DFT-r2SCAN run on WTiO4 (space group P21212), (100) surface, 7.0 Å film finished: surface energy per unit area = 1.5 J/m²
AM05 run on MnFe4 (space group Fmmm), (010) surface, 5.9 Å film (remark: doubtful: it includes the strain energy of another functional's geometry) finished: surface energy per unit area = 3.3 J/m²
DFT-r2SCAN run on orthorhombic Hf₃Ti₂C₅ (space group Immm), (010) slab, 4.5-Å-thick slab finished: surface energy per unit area = 1.9 J/m²
DFT-r2SCAN run on hexagonal Ca₃Mg₃In₂Ga (space group P-62m), (10-10) slab, 6.9-Å-thick slab finished: surface energy per unit area = 0.9 J/m²
DFT-r2SCAN run on Au2Ag8In (space group C2/m), (001) surface, 6.2 Å film finished: surface energy per unit area = 1.1 J/m²
DFT-HSE06 run on Nb5Ga3 (space group I4/mcm), (101) surface, 6.8 Å film (remark: doubtful: it includes the strain energy of another functional's geometry) finished: surface energy per unit area = 2.3 J/m²
DFT-PBEsol run on GeSe (space group Imm2), (010) surface, 15.8 Å film finished: surface energy per unit area = 0.2 J/m²
DFT (LDA) run on rhombohedral Pt₃Zn₂ (space group R-3m), (10-11) slab, 9.7-Å-thick slab (remark: doubtful: it includes the strain energy of another functional's geometry) finished: surface energy per unit area = 2.5 J/m²